Calculated properties

[rMS-RPBEl] MnReRh4Al6 [I4/mmm]: density of states within about 0.4 eV of the Fermi energy = 0.337 states/eV per atom, spin polarization near the Fermi level = -22.74 %, highest spin moment of any atom = 3.027 μ_B
[vdW-DF3-opt1] tungsten digermanide [I4/mmm]: density of states within about 0.4 eV of the Fermi energy = 0.274 states/eV per atom
[GGA-PBEsol] yttrium scandium indium nitride (YSc₂InN) [P4/mmm]: density of states within about 0.4 eV of the Fermi energy = 0.471 states/eV per atom
[GGA-PBEsol] lanthanum yttrium tantalum oxide (La₃Y₂Ta₂O₁₂) [Cm] (remark: doubtful: a missing or small moment may come from starting with too little spin, or none): density of states within about 0.4 eV of the Fermi energy = 0.096 states/eV per atom